First-principles data

monoclinic RbCrI3 (rubidium chromium iodide) [C2/m, monoclinic], (100) surface plane, 20.4 Å thin film by GGA-PBEsol => net magnetic moment μ 0.80 Bohr magnetons per atom
Nb4Pd3Pt9 [Cm] by PET-OMat-S (machine-learned potential) => atomic volume 15.9 Å³ per atom
tetragonal MnGaGe (manganese gallium germanide) [P4/nmm, tetragonal], Rh dopant on a Ge site, sublattice concentration 1/8 by r²SCAN => DOS near EF (about ±0.4 eV) 0.448 states/eV per atom, spin polarisation near the Fermi level -19.73 %, total spin moment ms of the cell 26.24 μ_B, highest spin moment of any atom 3.486 μ_B
tetragonal BeHg3S4 (beryllium mercury sulfide) [I-42m, tetragonal], (100) surface plane, 5.6 Å thin film by HSE => mean nearest-neighbour distance 2.211 Å, extent of the slab's atomic coordinates along the surface normal 6.198 Å, shortest nearest-neighbor distance 2.073 Å
monoclinic Sn3PtS8 (tin platinum sulfide) [P2/m, monoclinic] by SevenNet-l3i5+D3(BJ) (machine-learned potential) => arithmetic mean of the Voigt and Reuss shear moduli 22.67 GPa, VRH-averaged elastic modulus E 57.39 GPa, νH 0.266
rhombohedral Co3Zn intermetallic [R-3m, rhombohedral], (11-20) surface plane, 3.8 Å thin film by HISS => calculated electronic band gap 0.00 eV
trigonal MnBa3Sb2O6 [P-3m1, trigonal] by PBEsol+DMFT => largest long-lived d-shell local moment in the paramagnetic state 4.669 μ_B, highest instantaneous on-site magnetic moment of the d electrons 4.707 μ_B
InGa3AlP5 [Imm2] by GGA-PBEsol => bulk modulus 81 GPa
Au6CuAl2 [Fmmm], (001) surface, 18.6 Å film by HSE (remark: doubtful: it includes the strain energy of another functional's geometry) => surface formation energy 1.02 J/m^2
monoclinic Pt2TiS3Se3 [Cm, monoclinic], neutral S vacancy (site 1 of 3), 27-atom supercell, elemental reference states by optB88-vdW (remark: doubtful: it includes the strain energy of another functional's geometry) => E_f 1.81 eV
cubic MoBaO3, Nb dopant on a Ba site, sublattice concentration 1/8 by r²SCAN (remark: doubtful: the cell's symmetry or starting geometry may have kept it from a lower structure) => cell parameter a 4.019 Å, average bond length at the dopant site (12 nearest neighbors) 2.762 Å, per-atom volume change ΔV/V0 -1.398 %
trigonal Ta2CrS6 (tantalum chromium sulfide) [P-31m, trigonal] by rev-vdW-DF2 => net magnetic moment μ 0.22 Bohr magnetons per atom
monoclinic Ti2Te3 (titanium telluride) [C2/m, monoclinic], (100) surface plane, 12.0 Å thin film by GGA-PBEsol => DOS near EF (about ±0.2 eV) 0.853 states/eV per atom
tetragonal BaNi2Ga2 intermetallic [I4/mmm, tetragonal] by GGA-PBEsol => formation enthalpy -0.27 eV/atom
monoclinic HgAg2Br2I2 [P2, monoclinic], neutral Br vacancy, 28-atom supercell by r²SCAN (remark: doubtful: the moment doesn't fit the electron count, so bands are partly filled on this k-mesh) => total spin moment ms of the cell 0.750 μ_B, highest spin moment of any atom 0.186 μ_B
orthorhombic NbV3Rh4In2 intermetallic [Amm2, orthorhombic] by r²SCAN => mean bond length at the Nb site for 8-fold coordination 2.646 Å
monoclinic TiZrSiGe(010) [Pm, monoclinic], 5.5 Å thin film by GGA-PBEsol => surface formation energy 1.84 J/m^2
tetragonal SnSrBaGeN4 [I-4, tetragonal] by HSE => calculated electronic band gap 2.99 eV
tetragonal Nb2Ru3In intermetallic [P4/mmm, tetragonal], neutral In vacancy, 24-atom supercell by GGA-PBEsol => DOS near EF (about ±0.4 eV) 0.692 states/eV per atom
tetragonal Zn2Hg2SeTe3 [P-4m2, tetragonal], vanadium dopant on a Zn site, sublattice concentration 1/8 by r²SCAN => substitutional energy 0.41 eV
monoclinic AlNbO4 [C2/m] by HSE12s => calculated widest gap in the density of states around EF 5.490 eV, calculated E_gap (HOMO-LUMO) 5.490 eV
monoclinic La4RuZn2 intermetallic [C2/m, monoclinic] by GGA-PBEsol => DOS near EF (about ±0.4 eV) 0.890 states/eV per atom
simple cubic Po(001), 9.9 Å thin film by HSE12s => DOS near EF (about ±0.2 eV) 0.589 states/eV per atom
AuIn2 [P31m] by GGA-PBEsol => DOS near EF (about ±0.4 eV) 0.415 states/eV per atom
rhombohedral SrTiO3 (strontium titanium oxide) [R-3, rhombohedral], (10-11) surface plane, 17.8 Å thin film by r²SCAN => surface formation energy 0.76 J/m^2
Al8C3N4 [R-3m], H substituting for N (site 2 of 2), 1 in 12 by GGA-PBEsol => DOS near EF (about ±0.4 eV) 0.109 states/eV per atom
monoclinic CrSeI [P21/m, monoclinic], S dopant on a Se site, sublattice concentration 1/8 by SevenNet-l3i5 (machine-learned potential) (remark: doubtful: it includes the strain energy of another functional's geometry) => substitutional energy -0.21 eV
cubic La3InC (lanthanum indium carbide) [Pm-3m, cubic] by PET-OMat-S (machine-learned potential) => atomic volume 28.8 Å³ per atom
rhombohedral CdCN2 [R-3m, rhombohedral], Al dopant on a C site, sublattice concentration 1/16 by GGA-PBEsol => substitutional energy 2.46 eV
orthorhombic ZnCu2GeS2Te2 [Fmm2, orthorhombic], neutral Ge vacancy, 32-atom supercell, elemental reference states by r²SCAN => E_f 1.40 eV
orthorhombic AlIn4As2Sb3(100) [Imm2, orthorhombic], 8.9 Å thin film by r²SCAN => mean nearest-neighbour distance 2.675 Å, extent of the slab's atomic coordinates along the surface normal 7.736 Å, shortest nearest-neighbor distance 2.433 Å
monoclinic V3Mo8 intermetallic [C2/m, monoclinic], Nb dopant on a vanadium site (site 2 of 2), sublattice concentration 1/9 by GGA-PBEsol => DOS near EF (about ±0.4 eV) 0.572 states/eV per atom